* Mn2NiPd5 (space group Cmmm, No. 65), (221) surface plane: DFT-r2SCAN work function 4.59 eV
* VTc2Ga (space group Fm-3m, No. 225), (211) surface plane: r²SCAN+rVV10 work function 4.44 eV